Calculated properties

## orthorhombic TaNb₂C₃ [#71], (001) in-plane biaxial strain of +2%
PBEsol results
density of states within about 0.2 eV of the Fermi level: 0.342 states/eV per atom